DFT results

At the PBEsol+D3 level, Mg4Te3Se (space group P63mc) (remark: doubtful: it includes the strain energy of another functional's geometry) shows a ΔH_mix relative to MgTe (P63mc) and MgSe (P63mc) of 6.833 meV/atom.
At the HSE06 level, Mg2TeSe (space group Pmc21) (remark: doubtful: it includes the strain energy of another functional's geometry) shows a ΔH_mix relative to MgTe (P63mc) and MgSe (P63mc) of 13.14 meV/atom.